VTiBa2S6 (#164) (+0.75% biaxial strain in the (11-20) plane) was studied in DFT (PBEsol) (remark: doubtful), where its N(E) within ~0.2 eV of EF equals 0.296 states/eV per atom. GaB3N2As2 (P3m1) was studied in r2SCAN+rVV10, where its N(E) within ~0.2 eV of EF equals 0.129 states/eV per atom. ZnGeTe2 (#123) was studied in DFT (PBEsol), where its N(E) within ~0.2 eV of EF equals 0.248 states/eV per atom and its ⟨vF⟩ equals 6.331 10⁵ m/s. Within DFT (LDA), 1T-PtSe2 is found to have a N(E) within ~0.2 eV of EF of 0.253 states/eV per atom and a ⟨vF⟩ of 4.867 10⁵ m/s. Fe2PtNi (C2/m) was studied in DFT (r2SCAN), where its N(E) within ~0.2 eV of EF equals 0.803 states/eV per atom, its ⟨vF⟩ equals 3.388 10⁵ m/s, its spin polarization near the Fermi level equals -61.28 % and its highest spin magnetic moment among all atomic sites equals 3.076 μB. Within DFT (LDA), FeMnGe2 (#4) (+0.8% uniaxial strain along [100]) is found to have a N(E) within ~0.2 eV of EF of 0.869 states/eV per atom, a spin polarization near the Fermi level of -48.45 % and a highest spin magnetic moment among all atomic sites of 1.858 μB. WHfC2 (#166) was studied in DFT (PBE), where its N(E) within ~0.2 eV of EF equals 0.282 states/eV per atom and its ⟨vF⟩ equals 6.052 10⁵ m/s. Within AM05, MoNiCuAl (Pmmm) (+0.5% biaxial strain in the (001) plane) is found to have a N(E) within ~0.2 eV of EF of 1.057 states/eV per atom and a ⟨vF⟩ of 2.526 10⁵ m/s. Within RPBE, Ni2CoFeB2 (#42) (-2.4% uniaxial strain along [010]) is found to have a N(E) within ~0.2 eV of EF of 0.890 states/eV per atom, a spin polarization near the Fermi level of -38.14 % and a highest spin magnetic moment among all atomic sites of 1.847 μB. Within DFT (PBEsol), Cu5Ni (#12) (+1% biaxial strain in the (001) plane) is found to have a N(E) within ~0.2 eV of EF of 0.420 states/eV per atom and a strain energy of 1.363 meV/atom. TiTaSeTe3 (P3m1) (on the lattice of WTaSeTe3) was studied in DFT (LDA), where its N(E) within ~0.2 eV of EF equals 0.930 states/eV per atom. Within DFT (LDA), NiPtCoFe3 (#156) (remark: doubtful) is found to have a N(E) within ~0.2 eV of EF of 1.041 states/eV per atom and a spin polarization near the Fermi level of -10.41 %. InAs (#129) was studied in DFT (LDA) (remark: doubtful), where its N(E) within ~0.2 eV of EF equals 0.213 states/eV per atom. B2 RuZr (#221) was studied in DFT (PBE), where its N(E) within ~0.2 eV of EF equals 0.298 states/eV per atom. ordered Sn0.5Ge0.4Si0.1 (#8) (+3% uniaxial strain along [010], other dimensions held) was studied in DFT (LDA), where its N(E) within ~0.2 eV of EF equals 0.089 states/eV per atom, its strain energy equals 7.910 meV/atom and its longitudinal stress in uniaxial tension (+) or compression (−) equals 3.028 GPa. Within DFT (LDA), GePbCSn (#115) (-2.4% biaxial strain in the (001) plane, other dimensions held) (remark: doubtful) is found to have a N(E) within ~0.2 eV of EF of 0.216 states/eV per atom. SnBa (#63) was studied in rSCAN, where its N(E) within ~0.2 eV of EF equals 0.323 states/eV per atom and its ⟨vF⟩ equals 3.456 10⁵ m/s. Within DFT (r2SCAN), ordered W0.5Mo0.5 (#67) (+1.6% biaxial strain in the (001) plane) is found to have a N(E) within ~0.2 eV of EF of 0.486 states/eV per atom, a strain energy of 11.41 meV/atom and an average in-plane stress (tensile positive) of 7.283 GPa. C15 Al2Lu was studied in DFT (PBEsol), where its N(E) within ~0.2 eV of EF equals 0.615 states/eV per atom. Hf3SnC2Ge2 (#25) was studied in DFT (PBE), where its N(E) within ~0.2 eV of EF equals 0.469 states/eV per atom. Within PBEsol+D3(BJ), NaCl-type AgF (remark: doubtful) is found to have a N(E) within ~0.2 eV of EF of 0.238 states/eV per atom. fluorite-type LaH2 was studied in DFT (PBE), where its N(E) within ~0.2 eV of EF equals 0.326 states/eV per atom, its ⟨vF⟩ equals 4.986 10⁵ m/s, its G_Hill equals 33.85 GPa, its Young's modulus (Voigt–Reuss–Hill average) equals 86.03 GPa, its elastic modulus C11 equals 89.94 GPa and its elastic modulus C12 equals 48.76 GPa. Within r2SCAN+SOC, Ti2CSi (#59) (at 3 GPa) is found to have a N(E) within ~0.2 eV of EF of 0.347 states/eV per atom. Co2Cu2Al (Imm2) (-0.5% uniaxial strain along [100]) was studied in DFT (PBEsol), where its N(E) within ~0.2 eV of EF equals 0.646 states/eV per atom, its spin polarization near the Fermi level equals -41.95 %, its highest spin magnetic moment among all atomic sites equals 1.592 μB and its strain energy equals 0.185 meV/atom. Pd2BaPSb (#99) (on the lattice of BaPd2PAs) was studied in SCAN, where its N(E) within ~0.2 eV of EF equals 0.352 states/eV per atom. ThCr2Si2-type Pd2LaAs2 was studied in AM05, where its N(E) within ~0.2 eV of EF equals 0.320 states/eV per atom. RuNi3 (#166) was studied in DFT (LDA), where its N(E) within ~0.2 eV of EF equals 1.782 states/eV per atom, its ⟨vF⟩ equals 2.267 10⁵ m/s, its spin polarization near the Fermi level equals -26.90 % and its highest spin magnetic moment among all atomic sites equals 0.417 μB. NiVAs2 (Pmn21) (+1.6% uniaxial strain along [100], other dimensions held) was studied in DFT (PBE), where its N(E) within ~0.2 eV of EF equals 0.495 states/eV per atom, its spin polarization near the Fermi level equals -52.05 % and its highest spin magnetic moment among all atomic sites equals 1.049 μB. MnS (P63/mmc) (at 5 GPa) was studied in DFT (PBEsol) (remark: doubtful), where its N(E) within ~0.2 eV of EF equals 0.269 states/eV per atom. Within LAK, Cu4LiPAs2 (#123) (at 16 GPa) is found to have a N(E) within ~0.2 eV of EF of 0.266 states/eV per atom. BaBC7 (Amm2) was studied in DFT (PBE), where its N(E) within ~0.2 eV of EF equals 0.220 states/eV per atom. NiCoFe2 (#123) (-2.25% biaxial strain in the (001) plane) was studied in DFT (PBE), where its N(E) within ~0.2 eV of EF equals 1.247 states/eV per atom, its ⟨vF⟩ equals 2.379 10⁵ m/s, its spin polarization near the Fermi level equals -74.84 %, its highest spin magnetic moment among all atomic sites equals 2.763 μB, its strain energy equals 2.454 meV/atom and its average in-plane stress (tensile positive) equals -1.494 GPa.